According to r2SCAN, CsLuRuH6 (#216) has a ρ of 6.132 g/cm3, a mean nearest-neighbour (NN) spacing of 1.941 Å, a lattice parameter along the a axis of 7.660 Å and an avg. NN distance at the Cs site (12 neighbors) of 2.715 Å.
At the HISS+SOC level, Ca2Cu3Sn (#166) (in the unit cell of Ca2Pt3Sn) shows a computed band-gap energy of 0.00 eV.
According to r2SCAN+D3(BJ), TiSn2S3Se3 (#156) (in the unit cell of ZrSn2S3Se3) has a computed Eg^dir of 0.626 eV.
According to PBEsol, Sc3ZrCu2 (#123) (+1.2% (001) biaxial strain) has a volume per atom of 18.8 Å³/atom.